gaseous SnCl3(OH) (name: trichloro(hydroxo)tin) was studied in binary-encounter-Bethe (BEB) theory on G0W0 levels//ωB97X-D3(BJ) (remark: not checked against measurements), where its peak position of the electron-impact ionization cross section equals 72 eV. Within G0W0@ωB97X-D3(BJ)//ωB97X-D3(BJ), gaseous CrCp(NH2) (name: amido(cyclopentadienyl)chromium) (remark: not checked against measurements) is found to have an IE of occupied level 13, numbered from the top with degenerate levels merged of 13.8 eV, an IE of occupied level 14, numbered from the top with degenerate levels merged of 13.9 eV, an IE of occupied level 15, numbered from the top with degenerate levels merged of 15.4 eV, an IE of occupied level 16, numbered from the top with degenerate levels merged of 17.5 eV, an IE of occupied level 17, numbered from the top with degenerate levels merged of 18.0 eV and an IE of occupied level 18, numbered from the top with degenerate levels merged of 22.5 eV. Within TASK on r²SCAN geometries, Zn2SnO4 (P4122) with Al at 1.5×10²¹ cm⁻³ on 6.25% of Zn sites (periodic neutral impurity centers of point group 2, first coordination shell of 6 O, pristine r2SCAN lattice vectors, non-SOC calculation) (remark: not checked against measurements) is found to have a ΔE on doping of the lowest split VBM level of -0.485 eV, a spectral weight of the lowest sublevel of the split valence band edge of 12 %, an E_v(doped) − E_v(undoped) for the second-lowest sublevel of the split edge of -0.064 eV, a SW of the 2nd-lowest VBM sublevel of 44 %, a ΔE_VB of the third-lowest split valence band edge level on doping of 0.032 eV and a spectral weight of level 3 (third-lowest in energy) of the split valence band edge of 30 %. Sn(NMe2)4 adsorbed on hydroxylated β-Ga2O3(010), with 5.8 terminal OH and 5.8 bridging OH per nm² (coverage 0.73 per nm², intact) was studied in r²SCAN+rVV10, where its surface distortion energy equals 1.08 eV, its E(adsorbate in adsorbed geometry) − E(relaxed free adsorbate) equals 1.00 eV, its interaction energy of the strained adsorbate and surface in the distortion/interaction analysis equals -3.70 eV and its change in nonlocal dispersion energy on adsorption equals -0.96 eV. Br bound to the Si vacancy in TiSi2 (Cmcm, #63) (most stable Si vacancy site, Br with 4 Ti and 8 Si neighbors) was studied in r²SCAN+rVV10 on rescaled r²SCAN geometries (remark: not checked against measurements; the lowest interstitial has a host atom off its site, which may take a high barrier to reach; includes the vacancy's move to another kind of site), where its interstitial Br–vacancy binding energy without zero-point correction (positive = attractive) equals 5.10 eV and its E_b(Br–vacancy) for interstitial Br (positive = bound, incl. r²SCAN ZPE) equals 5.10 eV. Within DFT (LDA), Zn/Sn co-doped rocksalt GaN with 8.33% Zn and 8.33% Sn on the cation sites (zero stress, one Ga40Zn4Sn4N48 special quasirandom structure (SQS)) (remark: the same calculation in HSE06 missed its lab check) is found to have a calculated VBM–CBM gap (counting any defect levels) of 0.51 eV. Within LAK on r²SCAN geometries, an O atom (bonded to 3 In and 1 Zn; 2.49 Å from the defect) at an O vacancy (charge +2; the missing O was bonded to 3 In; nearest metals In at 2.3 Å, In at 2.4 Å, In at 2.5 Å, Zn at 3.2 Å and In at 3.4 Å) in amorphous phase of In-Ga-Zn-O with 2:1:2 cation stoichiometry (remark: such values missed their lab check; a learned potential made the glass; includes a lasting rearrangement of the glass) is found to have a ¹⁷O quadrupole coupling constant (C_Q) of 2.16 MHz. Within r²SCAN on r²SCAN+rVV10 geometries, a surface W atom (bonded to 10 W, and to O of the adsorbate; level with the adsorbate-free surface's top heavy atom; one of 2 alike) beside reacted SOCl2 (split into S (on W), O (on W) and 2 × Cl (on W)) on bare W(110) surface (adsorbed at an areal density of 0.88/nm²) (remark: other products may be lower) is found to have a ground-state partial charge on W from Bader analysis of 0.35 e, a Bader charge of W with the core hole (hole charge included) of -0.21 e and a range of initial-state W 4f7/2 core-level shifts among like atoms (max − min) of 0.19 eV. A Ga atom (bonded to 5 O; 3.55 Å from the defect) at an O vacancy (charge 0; the missing O was bonded to 1 Ga and 2 Zn; nearest metals Ga at 1.5 Å, Zn at 1.6 Å, Zn at 2.5 Å, Ga at 3.2 Å and Ga at 3.5 Å) in gallium zinc oxide (amorphous, 5 Ga per 1 Zn) was studied in LAK on r²SCAN geometries (remark: such values missed their lab check; a learned potential made the glass), where its C_Q (e²qQ/h) of ⁷¹Ga equals -8.4 MHz. a Si vacancy near the interface of Al2O3 on Si(001) (3.0 Å into the Si from interface 2, the lower (001) face of Si against Al2O3, at a site bonded to 4 Si) was studied in DFT-HSE06 (remark: one site in one model; a metastable level; includes a wider rearrangement of the stack; not converged with the cell's size; an unsure charge correction; this method missed its lab check), where its (-3/-4) charge transition level above the Si VBM equals 1.02 eV, its energy from the -3/-4 defect level up to the conduction band minimum of silicon equals 0.11 eV, its -3/-4 CTL referenced to the VBM of amorphous Al2O3 equals 4.43 eV and its E_c − E(-3/-4), amorphous Al2O3 equals 1.00 eV. A C atom (in C2H5; bonded to 3 H and C) of reacted ZnEt2 (split into C2H5ClZn (with Cl from the slab, on Cl) and C2H5 (on Ge)) on Cl:Si0.5Ge0.5(100)-(2×1) with both atoms of every dimer singly Cl-terminated (adsorbed at an areal density of 0.82/nm²) was studied in HSE06 ΔSCF on r²SCAN+rVV10 geometries (remark: its lab check passed, but had no case like this; one random arrangement of the alloy; other products may be lower), where its C 1s core ionization energy (relative to the vacuum level of the surface with no adsorbate, calibrated using one experimental peak) equals 289.81 eV. Within r²SCAN+rVV10, an orthorhombic (Pca2_1) Hf0.5Zr0.5O2(001) ferroelectric capacitor with W(110) electrodes at zero bias (8 cation planes thick, ordered alloy, bcc W strained to fit the film, abrupt single-domain model, polarization counted from cubic fluorite, with Pt in place of the metal of the electrode's first plane at its top interface, polarized toward the top interface, planes counted from the interface that the polarization points away from) (remark: not checked against measurements; an electrode reconstructed) is found to have a local cation–anion polar displacement normal to the interface at cation plane 2 of 0.33 Å, a local cation–anion polar displacement normal to the interface at cation plane 3 of 0.35 Å, a local cation–anion polar displacement normal to the interface at cation plane 4 of 0.35 Å, a local cation–anion polar displacement normal to the interface at cation plane 5 of 0.36 Å, a local cation–anion polar displacement normal to the interface at cation plane 6 of 0.37 Å and a local cation–anion polar displacement normal to the interface at cation plane 7 of 0.38 Å. A neutral S atom on Ge's site in hydrogen-covered germanium (001) 2×1 surface (cell cross-section 1.28 nm² parallel to the surface) was studied in r²SCAN+rVV10 (remark: this method missed its lab check; includes a rearrangement of the surface), where its ΔE(9→top), negative when favorable equals -1.12 eV, its E(layer 3, between dimer rows) − E(layer 9) equals -0.19 eV and its segregation energy to the 3rd atomic layer from the 9th, under a dimer row (negative = energetically favored) equals -0.75 eV. Within DFT-r2SCAN, a Zr-on-Nb substitution in NbB2 (P6/mmm, #191) (remark: not checked against measurements; the ideal crystal is unstable in this method) is found to have a heat of solution of zirconium (references: bulk Zr and bulk Nb) of -0.88 eV. The band of the skeletal bend at CH bonded to two C and Rh (the 2nd highest in wavenumber of 3 such; 2 modes per cell) at the reacting site after the step RuCp2 → Ru(C5H5)* + C5H5* on pristine Rh(111) (cell covering 1.0 square nanometres) was studied in r²SCAN+rVV10 (remark: such values missed their lab check in r2SCAN+rVV10; the product may have lower forms), where its intensity-weighted mean harmonic frequency equals 603 cm^-1 and its harmonic wavenumber with deuterium substituted for hydrogen equals 512 cm^-1. Within r²SCAN on r²SCAN+rVV10 geometries, the reaction S-S + CH3OH → S-OCH3 + H-S of one molecule with one S-S bond in amorphous-phase GeS2 (at one 2.06 Å bond picked for a low product, with the attacked S bonded to 1 S and 1 Ge, and the leaving S to 1 S and 1 Ge at an angle of 95° to the bond) (remark: barely checked against measurements; a learned potential made the glass; probably about 0.2 eV too low, to judge by coupled cluster on molecules; the highest of 2 saddles) is found to have a reaction barrier measured from the free molecule and the empty glass of 3.17 eV and an energy barrier relative to the most stable pre-reaction complex at the bond of 3.24 eV. Within rev-vdW-DF2, the reaction Ru(dmbd)(CO)2* → Ru(CO)2* + dmbd* on Al/Ru-terminated RuAl(110) (dmbd: 2,3-dimethylbutadiene) (remark: this method missed its lab check; the saddle is mainly another motion than the bond's breaking) is found to have a barrier height from the adsorbed reactant to the transition state of 1.10 eV. C on O's site next to C on O's site in alpha-Al2O3 (R-3c) (charge 0, spin 1, about C1 symmetry, nucleus: Al with 3 O at 1.77 to 1.83 Å and 2 C at 1.94 to 1.98 Å, 1.94 Å from the atom with the most spin) was studied in PBEsol on HSE06 geometries (remark: the isotropic part lacks core polarization), where its isotropic ²⁷Al HFCC equals 11.2 MHz and its b(²⁷Al) = (A_∥ − A_iso)/2 equals 6.65 MHz. Solute Ga atoms in TiSi (Pnma, #62) (rich limits from the elemental reference phases or the onset of spontaneous vacancy formation, neglecting secondary compound phases) was studied in PBEsol on r²SCAN geometries (remark: the same calculation in r2SCAN missed its lab check), where its activation energy for Si-vacancy-mediated diffusion at equilibrium under Ti-rich conditions, referenced to the most stable site equals 4.20 eV and its activation energy for Si-vacancy-mediated diffusion at equilibrium under Si-rich conditions, referenced to the most stable site equals 5.91 eV. A W atom (bonded to 2 O at 2.10 to 2.17 Å and 7 W at 2.64 to 3.19 Å; bonded to the added O; in the electrode's outer plane) at interstitial O (1.4 Å outside the electrode's outer plane) in a stack of W(110)/a-Al2O3/W(110) (+6.2 O/nm²) was studied in PBEsol ΔSCF on r²SCAN geometries (remark: atoms' shifts narrowly missed their lab check; one small model of the interface; the stack has a lower, rebuilt form), where its W 4f7/2 XPS peak position in binding energy (E_F = 0, calibrated to one measured peak) equals 31.32 eV, its W 4f BE shift vs. the mean BE inside the defect-free electrode equals 0.17 eV, its ΔE_init(W 4f) relative to the mean binding energy inside the electrode of the defect-free cell equals 0.29 eV and its total minus initial-state W 4f core-level shift, both measured from the mean line inside the electrode in the defect-free model equals -0.12 eV. A Zn atom (bonded to 4 O at 1.90 to 2.01 Å) in amorphous In-Ga-Zn oxide (In:Ga:Zn = 2:1:3) (defect-free, quenched sample 4) was studied in r²SCAN with semicore states (remark: such values missed their lab check; a learned potential made the glass), where its ⁶⁷Zn quadrupole coupling C_Q (eQV_zz/h) equals 20.0 MHz. An O atom (bonded to 1 Ga and 2 Zn; 3.22 Å from the defect) at an O vacancy holding one H (charge -1; as H on metal; the missing O was bonded to 1 Ga and 3 Zn; nearest metals Zn at 1.7 Å, Zn at 1.9 Å, Ga at 2.2 Å, Zn at 2.6 Å and Ga at 3.2 Å) in gallium zinc oxide (amorphous, 1 Ga per 1 Zn) was studied in LAK on r²SCAN geometries (remark: such values missed their lab check; a learned potential made the glass; metals trap two of the electrons), where its ¹⁷O quadrupole coupling constant (C_Q) equals 4.80 MHz. The reaction H2S → SH* + H* (dissociative adsorption) on uncovered InP(110) surface (cell cross-section 1.47 nm² parallel to the surface) was studied in transition-state theory on ωB97M-V//r²SCAN+rVV10 (remark: r2SCAN+rVV10 missed its lab check on barriers), where its log10(rate/s⁻¹) per free site from the gas at 1 Torr, 100 °C equals -1.3, its log10(rate/s⁻¹) per free site from the gas at 1 Torr, 200 °C equals -0.6, its log10(rate/s⁻¹) per free site from the gas at 1 Torr, 300 °C equals 0.0, its log10(rate/s⁻¹) per free site from the gas at 1 Torr, 400 °C equals 0.4, its log10 k_ads→TS (k in s⁻¹) at 100 °C equals -0.6 and its log10 k_ads→TS (k in s⁻¹) at 200 °C equals 2.2. N_O in amorphous In-Ga-Zn-O (In:Ga:Zn = 3:1:1) (on O site, pre-defect bond distances to Zn/In/In = 1.92/2.06/2.08 Å, E_C − E_F = 0, w.r.t. ½N2 and ½O2) was studied in HSE06 (relaxed in HSE06) (remark: a learned potential made the glass; not checked against measurements, and a related check on crystals missed; one site in one model; includes a lasting rearrangement of the glass), where its E_form, charge state +1 equals 4.90 eV.